DFT results

Q: What does SevenNet-0 (machine-learned potential) give for InNi5As [P4/mmm]?
A: The mean atomic volume is 13.2 Å3/atom.

Task: estimate the rev-vdW-DF2 result for SnWS3Se [Pm].
Answer: electronic DOS in a window of about ±0.2 eV centered on the Fermi energy 0.222 states/eV per atom

Task: estimate the N12-SX result for Al2Mg6Sr [P4/mmm] (+0.75% biaxial strain in the (001) plane).
Answer: electronic DOS in a window of about ±0.2 eV centered on the Fermi energy 0.301 states/eV per atom

Q: What does PET-OMat-S (machine-learned potential) give for Ge6Se5Te [C2/m] (at 4 GPa)?
A: The mean atomic volume is 22.0 Å3/atom.

Task: estimate the HSE06 result for CoRh5 [P-3m1] (+0.5% biaxial strain in the (0001) plane).
Answer: electronic DOS in a window of about ±0.2 eV centered on the Fermi energy 0.730 states/eV per atom, spin polarization P close to the Fermi level -12.34 % and largest local spin magnetic moment μ_spin 2.328 μB

Task: estimate the PET-MAD-S 1.6 (machine-learned potential) result for In2LaPt [Cmcm].
Answer: K0 79 GPa

Task: estimate the HSE06 result for SrCaF4 [P4/mmm] (-1% biaxial strain in the (001) plane).
Answer: electron effective mass m* 0.56 m_e

Task: estimate the r²SCAN+rVV10 result for Re2Mo2S3Te5 [P3m1].
Answer: lattice parameter along the a axis 3.426 Å, length of lattice vector c 26.65 Å, density ρ 7.960 g/cc, average distance from each atom to its closest neighbor 2.584 Å, smallest first-neighbour distance of tellurium 2.680 Å and maximum first-shell bond length around tellurium 2.717 Å